We ran r2SCAN+rVV10 on Cs3S3Sc (C2/m, monoclinic) and found that its average Cs Bader charge is 0.79 e, its average Sc Bader charge is 1.79 e and its average S Bader charge is -1.39 e.